Computed values

We ran PBEsol on Y2SnN2 (I4/mmm) and found that its VRH Poisson's ratio is 0.284, its longitudinal wave speed cL in a polycrystal is 5.213 km s⁻¹, its vt (polycrystal) is 2.861 km s⁻¹ and its θD^el is 370.5 K.